With HISS, we obtain for interstitial hydrogen in amorphous tin zinc oxide (Sn:Zn = 1:1) (sample #4 (155 atoms), Fermi level at the CBM, relative to ½H$_2$) (remark: a learned potential made the glass; not checked against measurements) a min. E$_f$ over sites (charge state +1) of -1.03 eV, a minimum E$_{form}$ over sites (q = -1, non-hydride structures omitted at q = -1) of 0.57 eV and a defect formation energy at the lowest-energy site (q = -1, OH beside two trapped electrons) of -0.95 eV. With DD-PBE0, we obtain for H at an interstitial site in low-density amorphous InGaZnO$_4$, ρ = 5.24 g cm⁻³ (sample #7 (168 atoms), Fermi level at the CBM, relative to ½H$_2$) (remark: a learned potential made the glass; not checked against measurements) a min. E$_f$ over sites (charge state +1) of -0.65 eV and a minimum E$_{form}$ over sites (q = -1, non-hydride structures omitted at q = -1) of -0.21 eV. Calculations on a-SnO$_2$ with interstitial H (sample #2 (156 atoms), Fermi level at the CBM, relative to ½H$_2$) with HSE06 hybrid DFT (remark: a learned potential made the glass; not checked against measurements; includes a lasting rearrangement of the glass) yield a defect formation energy at the lowest-energy site (q = -1, OH beside two trapped electrons) of -0.74 eV. With HISS, we obtain for interstitial H in amorphous In-Ge oxide (In:Ge = 5:1) (155-atom sample no. 5, Fermi level at the conduction band minimum, against ½H2) (remark: a learned potential made the glass; not checked against measurements) a min. E$_f$ over sites (charge state +1) of -1.16 eV and a minimum E$_{form}$ over sites (q = -1, non-hydride structures omitted at q = -1) of 0.27 eV.